## beta-Si₃N₄ (0001) (clean surface), Si atom (bonded to 4 Cl, and to N of the surface) of intact adsorbed SiCl4, coverage 0.67 × 10¹⁴ cm⁻²
PBEsol ΔSCF on r2SCAN+rVV10 geometries results
remark: its lab check passed, but had no case like this; the surface is metastable, as it has a lower form; at best metastable, as a reacted form is lower; less sure, as electrons probably drifted into a level that the hole pulls down
core-level Si 2p3/2 binding energy (from the vacuum level of the adsorbate-free surface, calibrated to one measured line): 109.58 eV
core-level Si 2p3/2 binding-energy shift (relative to the substrate's own line): 2.85 eV

## shorted MIM structure with TiC(001) plates and a (001)-oriented P4mm KNbO₃ insulator, 16 cation planes thick, ending in NbO2 below and KO above, rock-salt TiC strained to fit the film, abrupt single-domain model
PBEsol on r2SCAN+rVV10 geometries results
remark: not checked against measurements; the electrode is strained by up to 8.1%; sensitive to the k-mesh; carriers spilled into the film in r2SCAN+rVV10, so barriers and fields reflect a pinned band edge, not the interface
difference between the polarities in the two interfaces' mean electron barrier (polarized up minus down): -0.06 eV

## dissociative attachment process e + MoO₂Cl₂ → Cl + MoO₂Cl⁻ in the gas phase
CCSD(T)//ωB97X-D3(BJ) results
remark: not checked against measurements; some of this molecule's thresholds have a large triples correction; a ground state's spin is unsure
thermochemical threshold energy at 0 K: 1.79 eV

## decomposition of adsorbed CHCHCCHCHC to adsorbed CHCCHCHC and adsorbed CH on the Ni(111) surface
harmonic transition-state theory on r2SCAN+rVV10//rev-vdW-DF2 results
remark: the same calculation in rev-vdW-DF2 missed its lab check on barriers; the barrier may be too low, as DFT didn't follow the whole path
log10 of the forward rate constant in s⁻¹ (200 °C): 3.8
log10 of the forward rate constant in s⁻¹ (300 °C): 5.4
log10 of the forward rate constant in s⁻¹ (400 °C): 6.6
log10 of the backward rate constant in s⁻¹ (300 °C, per site at unit coverages): 4.6

## MoN/o-Hf₀.₅Zr₀.₅O₂/MoN stack in short circuit ((111)-oriented Pca2_1 film, Mo-terminated (0001) electrodes), 6 cation layers thick, ordered alloy, NiAs-type MoN strained to match the film, abrupt interfaces, single domain, polarization relative to cubic fluorite
r2SCAN+rVV10 results
remark: not checked against measurements; the electrode is strained by up to 5.4%
out-of-plane zero-field polarization of the structure in the film's middle (counted from cubic fluorite): 28.3 μC/cm²
electric displacement field in the film's middle: 27.5 μC/cm²
out-of-plane strain in the film's middle (relative to the bulk at the same in-plane lattice): 0.1 %

## non-crystalline Al₂O₃ with 7.2 surface OH groups per square nanometer, reaction C5H9O2* + H* → tBuCOOH at a full inhibitor layer of pivalic acid (bound by tBuCOOH + OH* → C5H9O2* + H2O; 3.6 per nm²), 1.11 nm² supercell
transition-state theory on r2SCAN+rVV10 results
remark: this method missed its lab check on layers' densities and losses; one patch of a glass that a learned potential made; the slab has a lower form
Arrhenius activation energy of the forward reaction (250 °C): 0.89 eV
log10 of the prefactor of the forward reaction in s⁻¹ (250 °C): 13.5
log10 of the rate constant of the forward reaction in s⁻¹ (250 °C): 5.0
log10 of the reverse rate constant in s⁻¹ (250 °C): 9.4
Arrhenius activation energy of desorption of the gaseous product (250 °C): 1.03 eV
log10 of the prefactor of desorption of the gaseous product in s⁻¹ (250 °C): 18.2

## Ar–Tl pair (neutral atoms, isolated), lowest electronic state found, unrestricted calculation
scalar-relativistic r2SCAN results
expectation value of S² (0.3 Å apart): 0.75
expectation value of S² (0.35 Å apart): 0.75
expectation value of S² (0.4 Å apart): 0.75
expectation value of S² (0.45 Å apart): 0.76
expectation value of S² (0.5 Å apart): 3.76
expectation value of S² (0.6 Å apart): 3.75

## aluminium antimonide, germanium on the aluminum site, [defect] = 1×10²⁰ cm⁻³, q = +1, ignoring scattering from mobile carriers
r2SCAN + T-matrix and Boltzmann transport results
remark: this method missed its lab check on dopants that give free carriers
mean phonon-defect scattering rate from the mass change alone (0.5 THz): 0.0099 ns⁻¹
mean phonon-defect scattering rate from the mass change alone (1 THz): 0.23 ns⁻¹
mean phonon-defect scattering rate from the mass change alone (1.5 THz): 3.4 ns⁻¹
mean phonon-defect scattering rate from the mass change alone (2 THz): 12 ns⁻¹
mean phonon-defect scattering rate from the mass change alone (3 THz): 7.0 ns⁻¹

## fluorinated monoclinic HfO2(001), with 7.6 bridging F per nm², O atom (bonded to Mo, and to Hf of the surface) of intact adsorbed MoO2Cl2, coverage 0.95 per nm²
PBEsol ΔSCF on r2SCAN+rVV10 geometries results
remark: its lab check passed, but had no case like this; one of several forms of this termination; the surface is metastable, as it has a lower form; partly dissociated, with a bond stretched by over 18%
core-level O 1s binding energy (from the vacuum level of the adsorbate-free surface, calibrated to one measured line): 536.95 eV
core-level O 1s binding-energy shift (relative to the substrate's own line): 0.43 eV

## freestanding (100)-oriented antipolar Pbca ZrO₂ thin film with a thickness of 6 cation layers, orientation given for a 10.1 × 5.3 × 5.1 Å bulk cell, 1×2 slab cell, adsorbate-free
r2SCAN+rVV10 results
remark: not checked against measurements
surface stress along the cell's 5.08 Å edge (positive if tensile): -2.37 N/m
surface stress perpendicular to the cell's 5.08 Å edge (positive if tensile): 0.65 N/m
magnitude of the shear surface stress along the cell's 5.08 Å edge: 0.00 N/m

## C₂H₄ on clean Rh(111), 1.01 intact molecules per nm²
vdW-DF2 results
remark: the same calculation in r2SCAN+rVV10 missed its lab check
adsorption energy (negative if bound): -0.69 eV

## gaseous nPrOH, name: 1-propanol
ωB97X-D3(BJ) results
shortest C-H bond length: 1.091 Å
longest C-H bond length: 1.100 Å
shortest C-C bond length: 1.518 Å
longest C-C bond length: 1.526 Å
C-O bond length: 1.425 Å
O-H bond length: 0.960 Å

## Si(100)-(2×1) with one H on each dimer atom and adsorbed H₂O, 0.85 intact molecules per nm²
RPBE-D3//r2SCAN+rVV10 results
remark: not checked against measurements
adsorption energy (negative if bound): -0.18 eV

## gas-phase reaction Si(CH3)3(N(CH3)2) + cyclo[OSiH2OSiH2OSiH2] → Si(CH3)3(OSiH2OSiH2OSiH2N(CH3)2), second reactant: a molecular model of a siloxane ring of three Si; surface modeled: silica
ωB97X-D3(BJ) results
Hirshfeld charge on the less positive Si at the reaction site in the product: 0.43 e
Hirshfeld charge on the more positive Si at the reaction site in the product: 0.45 e

## gas-phase dissociation Sn(OMe)2⁺ (rearranged) → Sn(OMe) + OCH3⁺ (rearranged)
ωB97M-V//ωB97X-D3(BJ) results
remark: not checked against measurements
dissociation energy at 0 K: 2.30 eV

## bare Ru(10-10), reaction SiMe3(NMe2) → C5H14NSi* + H* (by C-H scission; SiMe3(NMe2) = (dimethylamino)trimethylsilane), 0.92 nm² cell, gas at 10 Pa
transition-state theory on rev-vdW-DF2//r2SCAN+rVV10 results
remark: this method missed its lab check on sticking probabilities; assumes that the H is carried off; its electronic state is in doubt; r2SCAN+rVV10's magnetism here may be an artefact
log10 of the net rate per site in s⁻¹, ignoring competing reactions (150 °C): 4.4
log10 of the net rate per site in s⁻¹, ignoring competing reactions (250 °C): 4.3
log10 of the net rate per site in s⁻¹, ignoring competing reactions (350 °C): 4.3
log10 of the net rate per site in s⁻¹, ignoring competing reactions (450 °C): 4.3

## a-InGaZnO₄ model prepared by cooling at 270 K/ps, O atom (neighbours Ga at 1.82 Å (which has 4 O), Zn at 1.92 Å (4 O), In at 2.06 Å (6 O); 2.37 Å from the defect) at interstitial H (charge 0; as H on metal; nearest metals Zn at 1.7 Å, Ga at 2.4 Å, Zn at 2.5 Å, Ga at 2.8 Å and In at 3.0 Å)
DFT-r2SCAN results
remark: a learned potential made the glass; the structure isn't a minimum in HSE06; this form is never the stable one in HSE06
net s spin on the atom (in its PAW sphere): 0.004 electrons
net p spin on the atom (in its PAW sphere): 0.136 electrons

## pristine anatase TiO₂(101), ordered monolayer of the phosphonic acid C11H25O4P (R-PO(OH)2 → RPO3H* + H*, R = 11-hydroxyundecyl, H* on a surface anion), coverage 5.17 molecules nm⁻², 2 per surface cell
r2SCAN+rVV10 on rev-vdW-DF2 geometries results
remark: this kind of calculation missed its lab check; such changes were mostly too negative; protons moved, so the layer isn't quite the equation's product
change in work function on coating (the step in the vacuum level, with no band bending): -0.80 eV

## gaseous RuCpCl(CO), name: carbonylchloro(cyclopentadienyl)ruthenium
r2SCAN-D4//ωB97X-D3(BJ) results
remark: not checked against measurements
vertical ionization energy: 8.00 eV
adiabatic ionization energy: 7.83 eV
vertical electron affinity: 1.42 eV
adiabatic electron affinity: 1.83 eV
anion vertical detachment energy: 2.02 eV

## Si–Rh pair (neutral atoms, isolated), lowest-lying electronic state obtained
scalar-relativistic r2SCAN results
energy of the next electron configuration found above the lowest (0.9 Å apart): 0.46 eV
energy of the next electron configuration found above the lowest (1 Å apart): 0.37 eV
energy of the next electron configuration found above the lowest (1.1 Å apart): 0.04 eV
energy of the next electron configuration found above the lowest (1.2 Å apart): 0.38 eV
energy of the next electron configuration found above the lowest (1.3 Å apart): 0.72 eV
energy of the next electron configuration found above the lowest (1.4 Å apart): 0.98 eV

## gaseous GaH3(PH3), name: trihydrido(phosphine)gallium
ωB97M-V without VV10//ωB97X-D3(BJ) results
dipole moment: 3.86 D

## amorphous phase of In-Ga-Zn-O with 5:1:6 cation stoichiometry, 36 Zn atoms, defect-free, melt-quenched sample 2
LAK on r2SCAN geometries results
remark: such values missed their lab check; a learned potential made the glass
mean size of the quadrupole coupling C_Q of ⁶⁷Zn (over all): 21.0 MHz
mean size of the quadrupole coupling C_Q of ⁶⁷Zn (over the 29 bonded to 4 O): 21.8 MHz
mean size of the quadrupole coupling C_Q of ⁶⁷Zn (over the 7 bonded to 5 O): 17.4 MHz

## surface reaction Ir(hfac)(CO)₂(ads) → Ir(CO)₂(ads) + hfac(ads) on Ir(111), hfac: hexafluoroacetylacetonate
rev-vdW-DF2 results
remark: DFT didn't follow the whole path
Ir-O distance in the transition state (breaking bond): 2.31 Å
magnitude of the transition state's imaginary frequency (rigid slab): 73 cm-1
net Bader charge on the adsorbate in the transition state: -0.76 e
zero-point correction to the forward barrier: -0.02 eV

## LiLaGe2 [Pnma], r2SCAN structure, axes b < a < c
HSE06 + Boltzmann transport with a constant mean free path results
remark: not checked against measurements
transverse orbital magnetoresistance Δρ/ρ (averaged over three axes, with field times mean free path at 100 T nm): 2.1 %
transverse orbital magnetoresistance Δρ/ρ (averaged over three axes, with field times mean free path at 1000 T nm): 62 %
longitudinal orbital magnetoresistance Δρ/ρ (averaged over three axes, with field times mean free path at 100 T nm): 0.78 %
longitudinal orbital magnetoresistance Δρ/ρ (averaged over three axes, with field times mean free path at 1000 T nm): 16 %

## rutile phase of TiO₂, C2/m film, (111) orientation, in-plane lattice interpolated 50% from unstrained toward RuO₂
r2SCAN+rVV10 results
remark: not checked against measurements; its symmetry isn't settled
mean bond length of Ti: 1.949 Å
shortest bond of Ti: 1.903 Å
effective coordination number of Ti: 5.9
largest displacement of Ti from its ideal site: 0.09 Å
largest displacement of O from its ideal site: 0.01 Å

## Ru(CH3C(O)CC(CH3)O)(acac)(CO)2 adsorbed on Ru/Si-terminated CsCl-type RuSi(110), acac: acetylacetonate
rev-vdW-DF2 results
net Bader charge on the adsorbate: -2.37 e
work function change on adsorption (one adsorbate per 1.7 nm²): -0.92 eV
highest harmonic wavenumber of the adsorbate: 3100 cm-1

## the reaction Al(CH3)3* + TiI4* → Al(CH3)3I* + TiI3* on Al-terminated γ-TiAl(110)
harmonic transition-state theory on RPBE//rev-vdW-DF2 results
remark: may include the slab's own magnetism; the saddle is only one stage's, and another may be higher; DFT didn't follow the whole path
log10 of the backward rate constant in s⁻¹ (300 °C, per site at unit coverages): 4.0

## greenockite (cadmium monosulfide), sodium on the cadmium site
DD-RSH-CAM results
distance from the Na atom to its nearest neighbour, S (charge +1): 2.53 Å
displacement of the Na atom from the lattice site (charge +1): 0.65 Å
distance from the Na atom to its nearest neighbour, S (charge -1): 2.62 Å
displacement of the Na atom from the lattice site (charge -1): 0.03 Å

## gas-phase reaction Co(MeCp)2 + H2 → Co(MeCp)H + MeCpH
r2SCAN-D4//PBE0-D3(BJ) results
remark: not checked against measurements; the saddle lies below the separated products; a ground state's spin is unsure; the products need a change of spin; oxidative addition wasn't searched
activation enthalpy at 298 K (one step, from separated reactants): 129.4 kJ/mol

## inward diffusion of H at the Al/Rh-terminated RhAl(110) surface, 1.3 H atoms/nm², from its most stable site on the surface to that up to 2.15 Å deep
RPBE on rescaled rev-vdW-DF2 geometries results
remark: not checked against measurements
overall barrier (without zero-point energy): 1.20 eV

## molybdenum, interstitial carbon atom, ground-state configuration along the migration path
DFT-PBEsol results
remark: this method missed its lab check
relaxation volume: 8.1 Å³

## Fe_Mo defect in a free-standing 2H-MoS₂ monolayer
r2SCAN+rVV10 results
remark: a lower bound, as the guest's own compounds aren't counted; not checked against measurements
formation energy when neutral (Mo-rich, with Fe from bcc Fe): 3.54 eV
formation energy when neutral (S-rich, with Fe from bcc Fe): 0.76 eV